TASK on r2SCAN geometries predicts that P63mc 4H-SiC with 6.25% O occupancy of the Si sublattice (3.0×10²¹ cm⁻³) (uncharged dopants in a regular array, each on a quasi-cubic site next to 4 carbon atoms, r2SCAN lattice as before doping, mirror-only site symmetry, SOC ignored) (remark: not checked against measurements; the structure may be peculiar to so small a cell; another form is close in energy, and other methods may prefer it; the conduction band edge is ill-defined) has a doping-induced shift of the fourth-lowest split conduction-band-edge level of 0.858 eV and a relative spectral weight of the fourth-lowest level of the split CB edge of 9 %.
r2SCAN on r2SCAN+rVV10 geometries gives 2H-MoS2:Cl (P63/mmc, 6.25% S-site substitution, [Cl] = 2.3×10²¹ cm⁻³) (3D bulk layered phase, charge-neutral ordered dopants, undoped r2SCAN+rVV10 cell, 3m dopant site, no spin-orbit) (remark: not checked against measurements; another form is close in energy, and other methods may prefer it; its carriers are neither clearly free nor bound) a shift on doping of the fourth-lowest level into which the conduction band edge splits (majority spin) of 0.096 eV and a spectral weight of the fourth-lowest level into which the conduction band edge splits (majority spin) of 12 %.